With vdW-DF2, we obtain for SF4 adsorbed on the clean Ir(111) surface (non-dissociative adsorption, θ = 0.98 nm⁻²) (remark: at best metastable, as a reacted form is lower in r2SCAN+rVV10) a minimum S-Ir distance between adsorbate S and surface Ir of 2.35 Å.